{"formula": "LaNiZn", "sg": "P-62m", "xc": "GGA-PBE", "enthalpy of formation [eV per atom]": -0.39}
{"formula": "Cu3(NH3)4Br4", "sg": "I4/m", "xc": "r²SCAN", "enthalpy of formation [eV per atom]": -0.45}
{"formula": "Ba2YPaO6", "sg": "Fm-3m", "xc": "HSE", "theoretical band gap [eV]": 5.54}
{"formula": "GdRu6As4", "sg": "P-6m2", "xc": "r²SCAN", "enthalpy of formation [eV per atom]": -0.49}
{"formula": "CsCoF4", "sg": "P4/mbm", "xc": "r²SCAN+U fit to orders, Monte Carlo", "antiferromagnetic ordering temperature T_N by total-energy mapping [K]": 216}
{"formula": "MnCrO4", "sg": "P-1", "xc": "r²SCAN+U", "remark": "the magnetic order is undecided", "largest local moment [μ_B]": 2.67, "μ0M [T]": 1.04, "absolute value of the spin polarization at EF [%]": 100, "FM stabilisation energy against the most favourable competing order [meV per magnetic atom]": 1, "experimental value": "Mn0.5Cr0.5O2 (alloy, orthorhombically distorted rutile, CaCl2 type, Pnnm): saturation moment per atom = 0.107 μB"}
{"formula": "KMnOCl2", "sg": "P4/mmm", "xc": "r²SCAN+U+rVV10", "enthalpy of formation [eV per atom]": -1.76}
{"formula": "KBiHf2O6", "sg": "Pmn2_1", "xc": "GGA-PBE", "mean atomic volume [Å3/atom]": 14.4}